DFT results

Compound	Space group	Theory	Remark	Excess enthalpy over a mechanical mixture of P-3m1 Cu<sub>2</sub>HfP<sub>2</sub> and P-3m1 Ag<sub>2</sub>HfP<sub>2</sub> [meV per atom]
Hf<sub>2</sub>Ag<sub>3</sub>CuP<sub>4</sub>	Cm	PET-OMat-S (machine-learned potential)	doubtful: the cell and its end members may not have kept one structure	9.002